First-principles data

At the r2SCAN level, hexagonal Zn2AgSr2Sb3 (No. 194) (P = 0.5 GPa) shows a calculated band gap of 0.00 eV.
At the HSE06 level, ZrCoNi (Cmcm) (on the lattice of TaCoNi) shows a calculated band gap of 0.00 eV.
According to HSE06, cubic SnPtCd (No. 216) (same cell size and shape as MgPtSn) has a calculated band gap of 0.00 eV.
At the PBEsol level, tetragonal Al9NiRu2Mo4 (No. 99) (same cell size and shape as Ti4Ru2NiAl9) shows a calculated band gap of 0.00 eV.
According to HISS, cubic Ni7V (No. 225) has a calculated band gap of 0.00 eV.
At the LDA+SOC level, hexagonal GaZr6P2 (No. 189) (biaxially strained by +1.5% in the (0001) plane) shows a calculated band gap of 0.00 eV.
When ScB12 (phase not stated) at ambient pressure is measured, the band gap is 0 eV (a metal, no gap). At the PBEsol level, ScB12 (Fm-3m) (at 4.5 GPa) shows a calculated band gap of 0.00 eV.
According to r2SCAN, orthorhombic MoTa4Zr (No. 38) (under biaxial strain of +3% in the (010) plane, other dimensions fixed) has a calculated band gap of 0.00 eV.
According to HSE06, MnCoF6 (R-3) (remark: not the ground state) has a calculated band gap of 2.65 eV.
At the OFR2 level, rhombohedral MgIrSrBa (No. 160) (biaxially strained by -2.4% in the (0001) plane) shows a calculated band gap of 0.00 eV.
Experimentally, unstrained GaNi3 (Cu3Au type, Pm-3m) has a band gap of 0 eV (a metal, no gap). According to HSE06, tetragonal GaNi3 (No. 139) (+1.5% strain along [110], no Poisson relaxation) has a calculated band gap of 0.00 eV.
According to MN12-SX, orthorhombic BiScO4 (No. 65) (biaxially strained by -0.5% in the (010) plane) has a calculated band gap of 2.27 eV.
At the HSE06 level, tetragonal AuPdTi (No. 107) shows a calculated band gap of 0.00 eV.
According to PBEsol, monoclinic SnGe4SiN8 (No. 6) (+1.8% shear, axes [100] and [010]) has a calculated band gap of 1.90 eV.
According to rSCAN, triclinic Al2Rb2Se3S (No. 1) (P = 4 GPa) has a calculated band gap of 3.61 eV.
At the HSE06 level, trigonal Mo2NbSiC4 (No. 156) (ordered P3m1 structure with 30% unlike-atom pairs) shows a calculated band gap of 0.00 eV.
According to r2SCAN, orthorhombic AgCuPd6Ca8 (No. 42) has a calculated band gap of 0.00 eV.
According to HSEsol+SOC, monoclinic Ag2FeLa4 (No. 12) (P = 6 GPa) has a calculated band gap of 0.00 eV.
According to HSE06, tetragonal Hf3Y4 (No. 139) (biaxially strained by +2% in the (001) plane) has a calculated band gap of 0.00 eV.
According to r2SCAN+D3(BJ), monoclinic C2H4N2S2 (No. 14) has a calculated band gap of 2.44 eV.
At the HSE12s level, monoclinic MoNbSe5 (No. 11) shows a calculated band gap of 0.00 eV.
At the HSE06 level, trigonal Al3PtNi2 (No. 156) (biaxially strained by +0.5% in the (10-10) plane) shows a calculated band gap of 0.00 eV.
According to HSE06, tetragonal IrCo7Ti8 (No. 139) (P = 16 GPa) has a calculated band gap of 0.00 eV.
At the LAK level, tetragonal Pt3CuRh (No. 107) shows a calculated band gap of 0.00 eV.